We ran r2SCAN on the (110) LiBa2InTe3 surface in Cmce and found that its E_surf is 0.27 J m-2. We ran r2SCAN on NbMoO4 in Pbcn and found that its maximum magnetic moment on an individual atom is 0.88 μ_B and its magnetization is 0.00 T. We ran r2SCAN on KTi2NbN4 in P2_1/m and found that its V/N is 11.5 Å³/atom. When Li2Ba2CdTe2SeF2 in Imm2 is calculated with r2SCAN, the ΔH_f is -2.21 eV atom⁻¹.